Simulation summary

[r²SCAN] Al at the symmetric [1-210] tilt grain boundary with (20-21) boundary plane in hcp Ru, solute coverage of one atom per 0.72 nm² (remark: not checked against measurements; the host has moments that may be an artifact): surface binding energy of the solute relative to a substitutional site in bulk Ru, negative for binding, at the most stable site on either fracture surface = -1.21 eV